Computed values

| Formula | Symmetry | Case | Method | Remark | Result |
|---|---|---|---|---|---|
| amorphous Ta2O5 with 4.7 OH/nm² | - | tricarbonyl(trimethylenemethane)ruthenium adsorbed, 1.27 nm² supercell | r²SCAN+rVV10 | not checked against measurements; one patch of a glass that a learned potential made; the slab has a lower form | molecular adsorption energy (negative if bound) -0.96 eV |
| gaseous InCl3(PH3) | - | name: trichloro(phosphine)indium | r²SCAN-D4//ωB97X-D3(BJ) | not checked against measurements; DFT may falsely share the charge between the ion's pieces | AIE (cation is a loosely bound fragment complex) 9.46 eV |
| monoclinic ZrO2 | - | hydrogen in an interstitial position (H_i), total magnetic moment 1 μB for q = 0 and 0 μB for q = -1, metastable configuration at q = 0 | DD-r²SCAN | one charge is never the lowest (negative U); such barriers missed their lab check, and real ones can be far lower | classical electron trapping barrier from configuration-coordinate potential energy curves, defect charge 0 before capture 0.21 eV; nonradiative electron capture barrier in the Marcus approximation, charge state 0 before capture 0.19 eV |
| CH2CH(CH2)OH adsorbed on Ir(111) | - | - | rev-vdW-DF2 | this method missed its lab check | reaction energy to form it from the gases CH4, H2O and H2 1.74 eV |
| H at the Σ9 (111)/(-1-15)[1-10] ATGB of fcc Cu | - | Γ = 1/1.00 atoms/nm² | PBEsol | the same calculation in r2SCAN missed its lab check | impurity segregation energy at the preferred site with respect to an interstitial position in bulk Cu (negative = exothermic) -0.08 eV |
| GaN (gallium nitride) | - | phosphorus-on-nitrogen substitution (PN), charge 0, atom: P with 4 Ga at 2.20 to 2.21 Å, part of the defect | r²SCAN | - | ground-state Bader charge of P -1.05 e |
| Mo | Im-3m | unsupported 0.63-nm-thick nanosheet with (100) faces, made, 4 atomic layers thick, top surface covered by an ordered fluorine overlayer at 10.1 atoms nm⁻², T = 300 K, current ∥ [011] | RPBE on rescaled r²SCAN geometries | not checked against measurements; for the clean film: functionals differ widely on its moments | ballistic conductance relative to the clean film along the same crystal direction 0.633 |
| fragmentation Ta(HI)NI(a) → TaNI(a) + HI(a) on (10-11)-oriented ε-TaN with nitrogen termination | - | - | rev-vdW-DF2 | - | Ta–I distance in the transition state, breaking bond 3.29 Å; magnitude of the imaginary frequency at the transition state in the rigid-slab approximation 52 cm^-1; net atomic Bader charges summed over the adsorbate in the transition state -0.53 e; zero-point energy contribution to the forward activation barrier -0.02 eV |
| the gas-phase reaction TeH(NEt2) → TeH2 + EtN=CHMe | - | - | PBE0-D3(BJ) | not checked against measurements | ΔH_rxn at 298 K 27.0 kJ/mol; reaction entropy at a temperature of 298 K and a pressure of 1 bar 167 J/(mol K) |
| W5Si3 (tungsten silicide) | I4/mcm | off-center N on the Si site, Si on Wyckoff site 8h | RPBE | not checked against measurements | relative formation energy of N (most stable site = 0) under extreme W-rich conditions, at which a native defect forms at no energy cost 0.33 eV; relative formation energy of N (most stable site = 0) under extreme Si-rich conditions, at which a native defect forms at no energy cost 1.22 eV; E_f − E_f,min for N sites at mid-range chemical potentials 0.52 eV |
| Ni | Fm-3m | Cl–vacancy complex, FM, Cl coordinated by 12 Ni, including the vacancy formation energy, relative to Cl2 gas | PBEsol on rescaled RPBE geometries | not checked against measurements | energy of solution ΔE_sol (ZPE not included) 2.06 eV; energy of solution E_sol corrected for zero-point vibrations using RPBE frequencies 2.07 eV |
| first transition state in the aqueous cleavage of the Si-O bond of Si(CH=CH2)(OH)2-OSiH3 (a cluster model of a low-k film or a silane's monolayer) by OH⁻ | - | 3 further explicit waters, etchant at 1 mol/L, associative path; at this point: Si-O forms | ωB97M-V/SMD//B3LYP-D4 | - | Wiberg index of the scissile Si–O bond to the leaving group 0.63; q_IAO(central Si) 1.76 e; intrinsic atomic orbital (IAO) charge of the departing oxygen -1.03 e; Wiberg bond index of the forming Si–O bond 0.22 |
| wurtzite CdSe | - | chlorine in an interstitial position (Cl_i) | r²SCAN+rVV10 with HSE06 band edges | a lower state may be missing; a further charge may be stable | lower limit of the stable charge states -1 e |
| GeH2(OH)-SGeH3 + H2O2 reaction in water (Ge–S bond oxidation, cluster model of GeS2) | - | 1 M etchant, +3 explicit H2O, multi-step oxidation | r²SCAN-D4/SMD//B3LYP-D4 | this method missed its lab check; no saddle was found, so a constrained structure stands in for it | Gibbs free energy of TS3 (Ge-O bond formation) relative to the separated reactants at 25 °C -107.4 kJ/mol |
| first intermediate in the aqueous cleavage of the Si-O bond of Si(OSiH3)2F-OSiH3 (a cluster model of SiO2) by water | - | 3 further explicit waters, in pure water, associative path; at this point: adduct | B3LYP-D4/C-PCM | - | interatomic distance r(Si-O) for the bond to the departing group 1.650 Å |
| β-Si3N4(0001) surface with 6.0 Cl atoms and 6.0 NH groups per nm² | - | 1.50 nm² supercell | r²SCAN+rVV10 | one edge is a state of the slab's back | E_HOMO − E_vac of the slab -6.46 eV; conduction band minimum of the slab relative to vacuum -1.82 eV |
| melt-quenched amorphous InGaZnO4 (quench rate 270 K/ps) | - | O atom (bonded to 1 In, 1 Ga and 1 Zn at 1.80 to 2.11 Å), quenched, defect-free, sample ID 7 | LAK on r²SCAN geometries | such values missed their lab check; a learned potential made the glass | C_Q (e²qQ/h) of ¹⁷O 3.59 MHz |
| gaseous Si(GeH3)Cl3⁻ | - | doublet, anion of: trichloro(germyl)silane | ωB97X-D3(BJ) | - | E_ZPE 0.753 eV; lowest harmonic wavenumber ν̃_min 67 cm^-1; largest harmonic wavenumber 2123 cm^-1 |
| TaP (tantalum phosphide) | I4_1md | unsupported 0.66-nm-thick nanosheet with (100) faces, made, 4 monolayers | r²SCAN | this method missed its lab check on elements' work functions | Φ 4.91 eV |
| Zr-doped SrTiO3 perovskite (1 Zr replacing Ti per 4 f.u.) | - | single-domain (001) film strained to match SrMoO3, space group P1, pseudocubic frame with a ≤ b, at 0 K and constant strain | PBEsol | the same calculation in r2SCAN+rVV10 missed its lab check; for one orientation of the dopants; the cell is polar, so this may be a frozen ferroelectric's response; r2SCAN+rVV10 missed a lab check of how strain shifts anatase's soft mode; omits the quantum motion that keeps real SrTiO3 non-polar | induced out-of-plane polarisation at a field of 1 MV/cm, in the softer sense 4.92 μC/cm²; energy density ∫E dP on charging to 1 MV/cm in the softer of the two out-of-plane directions 2.57 J/cm³ |
| V_O defect in the interface region of a-Al2O3 on a-InGa3Zn2O8 | - | mixed Al/Ga coordination (2 Al, 1 Ga), 1.9 Å inside a-Al2O3 from interface 1 | TASK | one site in one model; a nearby site is lower; a lower state of another sort isn't counted; a lower structure may be missing; the same calculation in HSE06 missed its lab check | effective correlation energy U for defect charge q = +1 -0.37 eV |
| amorphous SiO2 with 4.1 OH/nm² | - | reaction [C2H2N3]* + MoO2Cl2 → Cl* + [C2H2N3]MoO2Cl at a full inhibitor layer of 1,2,4-triazole (bound by triazole + OH* → C2H2N3* + H2O; 3.4 per nm²), less one molecule per cell,, in-plane cell area 1.45 nm², pressure of the gas 10 Pa | transition-state theory on r²SCAN+rVV10 | not checked against measurements; one patch of a glass that a learned potential made; the slab has a lower form; with estimated vibrations | log₁₀ of the Arrhenius prefactor for the surface reaction starting from the adsorbed state, in s⁻¹, at 400 °C 12.9; log k (base 10, k in s⁻¹) for the surface reaction from the adsorbed state at 400 °C 3.6 |
| WSi2 (tungsten silicide) | I4/mmm | nickel diffusion via vacancies, substitutional on the Si site, paired with V_Si | RPBE on r²SCAN geometries | not checked against measurements; may not be converged with the cell's size; a lower, disordered structure isn't counted | solute–vacancy binding energy (positive = attractive) -0.38 eV |
| clean Ru(0001) | - | reaction CF3COOH → O2CCF3* + H*, in-plane cell area 1.01 nm², pressure of the gas 10 Pa | transition-state theory on rev-vdW-DF2//r²SCAN+rVV10 | this method missed its lab check on sticking probabilities | Arrhenius activation energy of the reaction from the adsorbed state at 250 °C 0.38 eV; log k (base 10, k in s⁻¹) for the surface reaction from the adsorbed state at 250 °C 10.6; log10 of the back-reaction rate constant in s⁻¹ at 250 °C 1.2; log10 γ (γ = reaction probability per collision) at 250 °C 0.0 |
| amorphous Ga-Zn oxide (Ga:Zn = 5:1) | - | Ga atom (neighbours O at 1.84, 1.86, 1.88 and 1.88 Å; nearest metal Ga at 3.08 Å; 4.24 Å from the defect) at an O vacancy (charge +1; the missing O was bonded to 3 Ga and 1 Zn; nearest metals Ga at 1.7 Å, Ga at 2.1 Å, Ga at 2.1 Å, Zn at 2.7 Å and Ga at 3.5 Å) | HSE06 on r²SCAN geometries | a learned potential made the glass; this form is never the stable one in HSE06 | spin-up minus spin-down s-electron count in the atomic PAW sphere 0.003 electrons; α minus β p-electron population in the atom's PAW sphere 0.003 electrons; nd↑ − nd↓ in the atom's PAW sphere 0.001 electrons |
| [Ni(SO3)(H2O)5] in aqueous solution | - | octahedral, triplet, ligand bound by 1 O; ligand, in any protonation state: sulfite | B3LYP-D4/C-PCM with no outer waters | - | r(Ni–O_lig) 2.037 Å; shortest nickel–water bond length 2.090 Å; longest Ni–OH2 bond length 2.117 Å |
| amorphous WO3, OH coverage 4.1 nm⁻² (native WOx model) | - | MoO2Br2 adsorbed, in-plane cell area 1.46 nm², pressure of the gas 10 Pa | transition-state theory on HSE06-D3(BJ)//r²SCAN+rVV10 | not checked against measurements; one patch of a glass that a learned potential made | common logarithm of the fraction of sites occupied by the intact molecule at equilibrium at 250 °C, disregarding reactions -7.2 |
| Al4Ca | I4/mmm | antisite disorder, long-range order parameter 0.75, where 1 is ordered and 0 random | PBEsol | the lattice partly rebuilt itself on relaxing; a cell changed shape, which a film might not allow | minimum interatomic distance r_min for Ca-Ca pairs 3.14 Å; d_min(Ca–Al) 2.84 Å; minimum interatomic distance r_min for Al-Al pairs 2.51 Å |
| amorphous In-Zn oxide (In:Zn = 5:1) | - | O atom (bonded to 4 In; 3.48 Å from the defect) at an O vacancy (charge 0; the missing O was bonded to 4 In; nearest metals In at 1.8 Å, In at 2.0 Å, In at 2.8 Å, In at 2.8 Å and In at 3.7 Å) | r²SCAN | such values missed their lab check; a learned potential made the glass; the structure isn't a minimum in HSE06; it may ionize in a larger cell; includes a lasting rearrangement of the glass | C_Q (e²qQ/h) of ¹⁷O 2.81 MHz; asymmetry parameter η of the electric field gradient tensor 0.43 |
| gas-phase DEA reaction PtF3 + e⁻ → PtF2⁻ + F | - | - | B2GP-PLYP-D3(BJ)//ωB97X-D3(BJ) | not checked against measurements | thermodynamic energy threshold E_thr at 0 K -1.05 eV |
| hydrogenated amorphous carbon (a-C:H) with 36% H (modelled as C96H54) | - | one Ar atom, at one cell's lowest site, centred 2.88 Å from the nearest atom of the undisturbed glass, closest contact Ar to H 2.89 Å | PBE0-D3(BJ) on r²SCAN+rVV10 geometries | not checked against measurements; the glass is a bond-switching model | energy of solution from the gas phase (negative if energetically favourable) -0.27 eV |
| a 5-atom Ir cluster on monolayer MoS2 | - | unreacted with the surface | r²SCAN+rVV10 | this method missed its lab check; the flat form isn't level | energy of the heaped or upright form less the flat-lying form -1.27 eV |